Computed values

r2SCAN+rVV10//rev-vdW-DF2 run on reaction Ru(EtCp)(dmpd)* + O* → Ru(cyclo[C(CHCH3)CHCHCHCH])(dmpd)* + OH* on Ru(10-11), dmpd: 2,4-dimethylpentadienyl (remark: this method puts whole depositions too far uphill; close to its periodic image, so may depend on the cell's size) finished: reaction energy for separately adsorbed reactants and products = -2.72 eV
TASK on r2SCAN geometries run on In-site-doped InP (F-43m) with 7.3×10²⁰ Ge atoms per cm³ (3.7% of that sublattice), without spin-orbit coupling, r2SCAN+rVV10 cell size and shape kept as before doping, periodically spaced neutral dopants (remark: not checked against measurements; its carriers are neither clearly free nor bound; the conduction band edge is ill-defined) finished: conduction band edge shift ΔE_c on doping (lowest split level) = -0.576 eV, lowest-sublevel spectral weight of the split conduction band minimum (CBM) = 35 %, energy of the second-lowest split conduction-band-edge level in the doped crystal relative to the undoped edge = 0.168 eV, spectral weight of the second-lowest level of the split conduction band edge = 63 %
HSE06 on r2SCAN geometries run on amorphous phase of In-Ga-Zn-O with 3:1:2 cation stoichiometry, Zn atom (bonded to 4 O at 1.93 to 2.12 Å), melt-quench model no. 2, without defects (remark: such values missed their lab check; a learned potential made the glass; the sign means little, as η is near 1) finished: ⁶⁷Zn quadrupole coupling C_Q (eQV_zz/h) = 20.1 MHz
r²SCAN run on amorphous ternary oxide containing indium and gallium in a mole ratio of 1 to 5, Ga atom (with a share of the trapped electrons; neighbours O at 1.92, 1.93, 2.00 and 2.15 Å; nearest metal Ga at 2.44 Å; 1.85 Å from the defect) at an O vacancy (charge 0; the missing O was bonded to 3 Ga; nearest metals Ga at 1.5 Å, Ga at 1.8 Å, Ga at 2.1 Å, Ga at 3.2 Å and Ga at 3.5 Å) (remark: such values missed their lab check; a learned potential made the glass; the sign means little, as η is near 1) finished: C_Q(⁷¹Ga) = -25.6 MHz, quadrupole asymmetry parameter η = 0.92
GGA-PBEsol run on θ-TaN (P-6m2), Ga on Ta's site (remark: not checked against measurements) finished: relaxation volume = 0.3 Å³, dE_f/dε for biaxial strain in the (001) plane, tension positive = 34 meV/%, dE_f/dε (uniaxial stress ∥ [100], tensile ε > 0) = 12 meV/%
DD-PBE0 on r2SCAN geometries run on added zinc atom in densified amorphous SiO2, Fermi energy at midgap (remark: not checked against measurements; the glass is a bond-switching model; no lower charge was tried) finished: lowest-energy charge state = 2 e
r²SCAN run on amorphous ternary oxide containing indium and gallium in a mole ratio of 1 to 1, In atom (neighbours O at 2.14, 2.16, 2.22, 2.22 and 2.32 Å; H at 1.87 Å; nearest metal In at 3.17 Å; 1.87 Å from the defect) at interstitial H (charge -1; as H on metal; nearest metals In at 1.9 Å, In at 2.3 Å, In at 2.7 Å, In at 3.2 Å and Ga at 3.4 Å) (remark: such values missed their lab check, which had only other elements; a learned potential made the glass; usually not the lowest form at this charge) finished: ¹¹⁵In quadrupole coupling C_Q (eQV_zz/h) = -179 MHz, quadrupole asymmetry parameter η = 0.12
GGA-PBEsol run on cobalt (P63/mmc), suspended (11-20)-oriented film, 0.49 nm in thickness,, 4 monolayers finished: N(E_F) = 1.23 states/(eV atom)